Task: estimate the ωB97M-V//ωB97X-D3(BJ) result for the gas-phase silylation reaction InF₃ + SiHCl₃ → In(SiCl₃)F₂ + HF.
Answer: Eckart tunneling factor at the highest transition state (100 °C) 1.1, Eckart tunneling factor at the highest transition state (200 °C) 1.1, Eckart tunneling factor at the highest transition state (300 °C) 1.1 and Eckart tunneling factor at the highest transition state (400 °C) 1